formula & case & theory & remark & result \\
\hline
tetragonal SrTiO$_{3}$(001) with TiO$_{2}$ termination, initially bare, after uptake of 9.9 HF/nm² & reaction HF(g) → HF(surface, split or whole), 1.21 nm² cell & RPBE//r2SCAN+rVV10 & not checked against measurements; a rebuilt layer, which a real surface needn't reach & ΔE$_{r}$ averaged over coverage from 0 to this value -1.18 eV; avg. reaction energy, initial coverage 7.4 nm⁻², final coverage as stated -0.80 eV \\
α-quartz SiO2(10-10) with 7.6 vicinal silanols per nm², after replacing 0.8 OH per nm² by F & reaction OH(surface) + 1/2 F2(g) → F(surface) + 1/2 O2(g) + 1/2 H2(g), 1.31 nm² cell & RPBE//r2SCAN+rVV10 & not checked against measurements & ΔE$_{r}$ averaged over coverage from 0 to this value -0.56 eV \\
Ge(111):H with one H on every top-layer Ge atom, plus 1.6 adsorbed H per nm² & reaction 1/2 H2(g) → H(surface), 1.25 nm² cell & r2SCAN+rVV10 & this method missed its lab check on metals; a rebuilt layer, which a real surface needn't reach & ΔE$_{r}$ averaged over coverage from 0 to this value 0.39 eV \\
4H-SiC(000$\bar{1}$):H (1 ML H on the top C layer) after substitution of 6.1 H nm⁻² by Cl & reaction H(surface) + HCl(g) → Cl(surface) + H2(g), 0.98 nm² cell & RPBE//r2SCAN+rVV10 & r2SCAN+rVV10 missed its lab check on metals; on the hexagonally stacked one of this polytype's two terraces & ΔE$_{r}$ averaged over coverage from 0 to this value 1.24 eV; avg. reaction energy, initial coverage 3.1 nm⁻², final coverage as stated 1.50 eV \\
bare Rh(100) following fluorine adsorption, 20.9 × 10¹⁴ cm⁻² F added & reaction F(g) → F(surface), 1.15 nm² cell & rev-vdW-DF2//r2SCAN+rVV10 & r2SCAN+rVV10 missed its lab check; a rebuilt layer, which a real surface needn't reach; its electronic state is in doubt; r2SCAN+rVV10's magnetism here may be an artefact & ΔE$_{r}$ averaged over coverage from 0 to this value -3.44 eV \\
hydroxylated α-Al2O3(1-102), with 4.1 terminal OH and 4.1 bridging OH per nm², after adsorbing 0.8 HF per nm² & reaction HF(g) → HF(surface, split or whole), 1.22 nm² cell & HSE06//r2SCAN+rVV10 & not checked against measurements; the starting surface has a lower form & ΔE$_{r}$ averaged over coverage from 0 to this value -2.30 eV \\
bare Al(100) following iodine adsorption, 3.1 × 10¹⁴ cm⁻² I added & reaction 1/2 I2(g) → I(surface), 1.27 nm² cell & rev-vdW-DF2//r2SCAN+rVV10 & r2SCAN+rVV10 missed its lab check; a rebuilt layer, which a real surface needn't reach & ΔE$_{r}$ averaged over coverage from 0 to this value -1.42 eV; avg. reaction energy, initial coverage 0.8 nm⁻², final coverage as stated -1.45 eV \\